Q: What does transition-state theory on optB88-vdW//r2SCAN+rVV10 (no better than guessing on published processes) give for the initial uptake of (cyclopentadienyl)tris(dimethylamido)hafnium with no inhibitor on OH-terminated Cu₂O(100) (5.6 bridging groups per nm², a model for native Cu oxide) relative to OH-terminated amorphous SiO₂ (4.1 groups per nm²) (precursor gas at 10 Pa) (remark: r2SCAN+rVV10 missed its lab check on sticking probabilities; first steps on ideal surfaces, not a film's selectivity; one patch of a glass that a learned potential made; the slab has a lower form; this approach missed its lab check on selectivity)?
A: The log10 of the uptake rate on oxidised Cu over that on SiO₂ at 150 °C is 0.0, the log10 of the uptake rate on oxidised Cu over that on SiO₂ at 250 °C is 0.0 and the log10 of the uptake rate on oxidised Cu over that on SiO₂ at 350 °C is -0.4.